With HSE06, we obtain for SbAsP6 (R3) a bulk modulus of 39 GPa. Calculations on Ag7Al (I4/mmm) with PET-OMat-S (machine-learned potential) yield a bulk modulus of 91 GPa. With r2SCAN+rVV10, we obtain for Br2CoRhTe2 (Pm) a bulk modulus of 34 GPa. With PET-OMat-S (machine-learned potential), we obtain for Co2Ni4Pd3 (C2/m) a bulk modulus of 178 GPa. With HISS, we obtain for Zr3InB (Pm-3m) a bulk modulus of 129 GPa. Calculations on Pd2PtB2 (C2) with PBEsol yield a bulk modulus of 219 GPa. With PET-MAD-S 1.6 (machine-learned potential), we obtain for HgInPd10Se2 (I4/mmm) a bulk modulus of 132 GPa. With SevenNet-0 (machine-learned potential), we obtain for Ge3Si2Sn (C2/m) a bulk modulus of 52 GPa. With PBEsol, we obtain for As3Be2Ge2P (C2) a bulk modulus of 79 GPa. With SevenNet-0 (machine-learned potential), we obtain for Co3Ge4NiZr4 (I-42m) a bulk modulus of 147 GPa. With GAM, we obtain for Ag3NaSSe3Zr (R3m) a bulk modulus of 22 GPa. Calculations on AlZn3Zr4 (P4/mmm) with SevenNet-l3i5 (machine-learned potential) yield a bulk modulus of 105 GPa. Calculations on AlCs2F4H (P4/mmm) with HSE06 yield a bulk modulus of 24 GPa. With MACE-MPA-0 (machine-learned potential), we obtain for Ca2Au3Al4Si2 (Cmmm) a bulk modulus of 80 GPa. With PET-OMat-S (machine-learned potential), we obtain for Al2As7B3Ga2 (I-4m2) a bulk modulus of 84 GPa. With PET-MAD-S 1.6 (machine-learned potential), we obtain for F6PbPd (R-3m) a bulk modulus of 66 GPa.